Computed values

PET-OMat-S (machine-learned potential) run on Ni2Pd4Au3In3 (P3m1) finished: c11 = 190.6 GPa, c12 = 118.6 GPa, c13 = 85.08 GPa, c33 = 183.0 GPa, c44 = 13.74 GPa
r²SCAN run on Al3Pd2 (P6_3/mmc) (remark: doubtful: the cell is unstable against strain in DFT) finished: c11 = 96.64 GPa, c12 = 132.9 GPa, c13 = 111.8 GPa, c33 = 165.7 GPa, c44 = 59.32 GPa
rev-vdW-DF2 run on Br6K2Pd (R-3) (remark: doubtful: the cell is unstable against strain in DFT) finished: c11 = 20.90 GPa, c12 = 18.94 GPa, c13 = 13.90 GPa, c33 = 27.46 GPa, c44 = 2.95 GPa
PET-OMat-S (machine-learned potential) run on Ag6Sn (R-3m) finished: c11 = 125.6 GPa, c12 = 68.60 GPa, c13 = 53.49 GPa, c33 = 138.7 GPa, c44 = 12.38 GPa
CHGNet 0.3.0 (machine-learned potential) run on Se4V5 (I4/m), on the lattice of Ta5Se4 finished: c11 = -44.36 GPa, c12 = 43.97 GPa, c13 = 3.32 GPa, c33 = 40.55 GPa, c44 = 19.88 GPa
HSE run on Li3AgAl4O8 (R-3m) (remark: doubtful: the cell is unstable against strain in DFT) finished: c11 = 296.9 GPa, c12 = 80.60 GPa, c13 = 43.25 GPa, c33 = 443.8 GPa, c44 = -11.86 GPa
PET-OMat-S (machine-learned potential) run on AgMg5 (I4/mcm), on the lattice of AgCd5 finished: c11 = 37.40 GPa, c12 = 38.84 GPa, c13 = 23.81 GPa, c33 = 80.00 GPa, c44 = 9.06 GPa
MACE-MPA-0 (machine-learned potential) run on ThCuNO (P4/nmm) finished: c11 = 196.0 GPa, c12 = 89.15 GPa, c13 = 98.10 GPa, c33 = 265.9 GPa, c44 = -119.3 GPa
GGA-PBEsol run on Li5NiTi2 (I4/mmm) (remark: doubtful: the cell is unstable against strain in DFT) finished: c11 = 41.58 GPa, c12 = 83.61 GPa, c13 = 22.32 GPa, c33 = 71.45 GPa, c44 = 21.37 GPa
DFT-LDA run on RuW (Pm-3m) (remark: doubtful: the cell is unstable against strain in DFT) finished: c11 = -5.77 GPa, c12 = 501.3 GPa, c44 = 93.82 GPa
r²SCAN run on ordered W0.5Mo0.5N (P-6m2), on the lattice of NbMoN2 (remark: doubtful: the result may have an error that comes from the set-up or the analysis) finished: c11 = 566.9 GPa, c12 = 161.7 GPa, c13 = 220.3 GPa, c33 = 646.4 GPa
GGA-PBEsol run on FIK (I4/mmm) finished: c11 = 37.40 GPa, c12 = 4.23 GPa, c13 = 13.76 GPa, c33 = 75.03 GPa, c44 = -2.24 GPa